First-principles data

| Crystal | Symmetry | Case | Method | Remark | Substitutional energy [eV] |
|---|---|---|---|---|---|
| CoNiGe2Si2 | No. 160 | Pd substituting for Co (Pd_Co), 1 out of 4 | DFT-PBEsol | doubtful | 0.69 |